DFT results

trigonal CaSnTeO6 (space group P312), (11-20) slab, film thickness 5.3 Å; HISS; calculated min. direct gap: 4.199 eV
Mo2SSe2Te (space group Cm); HISS; calculated min. direct gap: 1.702 eV; hole eff. mass (directional harmonic avg.): 1.014 m0
orthorhombic MgZnTe2 (space group Pnma), (100) slab, film thickness 11.2 Å; r2SCAN meta-GGA; calculated min. direct gap: 1.617 eV
rhombohedral ScAgTe2 (space group R3m), (11-20) slab, film thickness 4.2 Å; HSE06 hybrid DFT; calculated min. direct gap: 2.377 eV